Simulation summary

When NdTe (100)/Mg3Nb6O11 (01-12) is calculated with r2SCAN+rVV10, the shortest distance across is 2.24 Å and the interface dipole is 0.27 eV.

We ran r2SCAN+rVV10 on TiN (100)/ZnAl2Se4 (100) and found that its shortest distance across is 2.87 Å and its interface dipole is -1.29 eV.

When Sn (100)/AlN (10-10) is calculated with r2SCAN+rVV10, the shortest distance across is 2.25 Å and the interface dipole is 0.29 eV.

When WN (0001)/Ag2O3 (010) is calculated with r2SCAN+rVV10, the shortest distance across is 1.99 Å and the interface dipole is -0.92 eV.

We ran r2SCAN+rVV10 on I4/mmm MoSi2(101) on Ia-3 Y2O3(110) and found that its shortest distance across is 1.72 Å and its interface dipole is 3.05 eV.

We ran r2SCAN+rVV10 on LaCuO3 (01-12)/SiO2 (001) [I-42d] and found that its shortest distance across is 1.60 Å and its interface dipole is -4.36 eV.

We ran r2SCAN+rVV10 on ZnGeN2 (010)/Ca2Ta2O7 (100) and found that its shortest distance across is 1.81 Å and its interface dipole is 0.09 eV.

When Ir (110)/NbAs2 (001) is calculated with r2SCAN+rVV10, the shortest distance across is 2.31 Å and the contact potential is 0.96 eV.

When Be (0001)/cubic CdS (110) is calculated with r2SCAN+rVV10, the shortest distance across is 2.07 Å and the interface dipole is 1.08 eV.

When Na (110)/ZnGeP2 (100) is calculated with r2SCAN+rVV10, the shortest distance across is 2.76 Å and the interface dipole is -1.68 eV.

When TbMg (100)/Y3GaO6 (110) is calculated with r2SCAN+rVV10, the shortest distance across is 2.05 Å and the interface dipole is 0.78 eV.

We ran r2SCAN+rVV10 on ZrSi2 (021)/BaMgF4 (010) and found that its shortest distance across is 2.48 Å and its interface dipole is 0.64 eV.